unfunctionalized (10-10) face of ZnO in the wurtzite structure, Si atom (in Cl3Si; bonded to 3 Cl, and to Zn of the surface) of the adsorbed product of the step SiCl3* → SiCl2* + Cl* (earlier: Si2Cl6 dissociates at its bond to SiCl3; SiCl3 = trichlorosilyl), surface coverage 0.75 nm⁻² by r²SCAN ΔSCF on r²SCAN+rVV10 geometries (remark: not checked against measurements; the product may have lower forms) → Si 2p3/2 XPS chemical shift referenced to the Si atom bonded to Si and 3 Cl in the free Si₂Cl₆ molecule -2.12 eV, initial-state contribution to the Si 2p3/2 core-level shift relative to Si bonded to 3 Cl and Si in gas-phase Si₂Cl₆ -0.99 eV, core-hole screening contribution to the Si 2p3/2 binding energy shift with respect to Si bound to 3 Cl and another Si in gaseous Si₂Cl₆ -1.13 eV
(0001) surface of ruthenium with every fcc hollow occupied by one hydrogen atom, Si atom (in C8H23N2Si; bonded to 2 H and 2 N, and to 2 Ru of the surface) of reacted SiH2(NEt2)2 (turned into C8H23N2Si (with H from the slab, on Ru)), surface coverage 0.63 nm⁻² by RPBE ΔSCF on r²SCAN+rVV10 geometries (remark: not checked against measurements; other products may be lower) → core-level Si 2p3/2 binding-energy shift (relative to Si bonded to 2 H and 2 N in gaseous SiH2(NEt2)2, after adding the adsorbate-free surface's work function) -0.10 eV
F/a-HfO₂ at 6.7 F atoms nm⁻², Si atom (bonded to N and 3 C; one of 2 alike) of intact adsorbed SiMe3(NHSiMe3), surface coverage 0.84 nm⁻² by HSE06 ΔSCF on r²SCAN+rVV10 geometries (remark: not checked against measurements; one small patch, and a learned potential made the glass; the surface is metastable, as it has a lower form) → Si 2p3/2 core-level shift relative to Si bonded to N and 3 C in gas-phase SiMe3(NHSiMe3) 0.46 eV
Al(111) (clean surface), Si atom (in Cl5Si2; bonded to 3 Cl and Si) of reacted Si2Cl6 (split into Cl5Si2 (on Al) and Cl (on Al)), surface coverage 0.91 nm⁻² by r²SCAN ΔSCF on r²SCAN+rVV10 geometries (remark: not checked against measurements; other products may be lower; a charge-transfer final state, so the main line may lie higher) → Si 2p3/2 binding energy shift with respect to Si bound to 3 Cl and another Si in gaseous Si₂Cl₆ (adsorbate-free surface's work function added) -2.72 eV, final-state contribution ΔE_final to the Si 2p3/2 BE shift from Si bonded to 3 Cl and Si in gaseous Si₂Cl₆ (vacuum-referenced by adding the adsorbate-free surface's work function) -1.88 eV
clean anatase TiO₂(101), Si atom (bonded to H and 3 C) of intact adsorbed SiHMe3, surface coverage 0.86 nm⁻² by r²SCAN ΔSCF on r²SCAN+rVV10 geometries (remark: not checked against measurements) → core-level Si 2p3/2 binding-energy shift (relative to Si bonded to H and 3 C in gaseous SiHMe3) -0.13 eV, initial-state part of the Si 2p3/2 shift (relative to Si bonded to H and 3 C in gaseous SiHMe3) 1.08 eV, final-state (screening) part of the Si 2p3/2 shift (relative to Si bonded to H and 3 C in gaseous SiHMe3) -1.21 eV
Re(0001) (clean surface), Si atom (in C3H9Si; bonded to 3 C, and to 3 Re of the surface) of the adsorbed product of the step SiMe3(NMe2) → SiMe3* + NMe2*, surface coverage 0.95 nm⁻² by r²SCAN ΔSCF on r²SCAN+rVV10 geometries (remark: not checked against measurements; the product may have lower forms) → core-level Si 2p3/2 binding-energy shift (relative to Si bonded to N and 3 C in gaseous SiMe3(NMe2), after adding the adsorbate-free surface's work function) -1.01 eV, initial-state part of the Si 2p3/2 shift (relative to Si bonded to N and 3 C in gaseous SiMe3(NMe2), after adding the adsorbate-free surface's work function) 1.73 eV, final-state (screening) part of the Si 2p3/2 shift (relative to Si bonded to N and 3 C in gaseous SiMe3(NMe2), after adding the adsorbate-free surface's work function) -2.74 eV
bare C54-TiSi2(001), Si atom (bonded to 2 H, and to 2 Si and Ti of the surface) of intact adsorbed SiH2, coverage 0.64 per nm² by PBEsol ΔSCF on r²SCAN+rVV10 geometries (remark: not checked against measurements; the thin slab distorts; the surface is metastable, as it has a lower form) → E_B(Si 2p3/2) + Φ(adsorbate-free surface) − E_B(Si 2p3/2 of Si bonded to 2 H in gas-phase SiH₂) -4.76 eV